Simulation summary

According to r²SCAN, the (100) surface of HfIrGe (Pnma) (9.7 Å film) has a mean density of states in a window of roughly ±0.2 eV centred on E_F of 0.340 states/eV per atom. At the r2SCAN+rVV10 level, a neutral Rb vacancy (10-fold site) in Rb2As3 (Fmmm) (30-atom cell) (remark: doubtful: the moment doesn't fit the electron count, so bands are partly filled on this k-mesh) shows a net spin magnetic moment per cell of 0.703 Bohr magnetons and a highest spin magnetic moment among all atomic sites of 0.061 Bohr magnetons.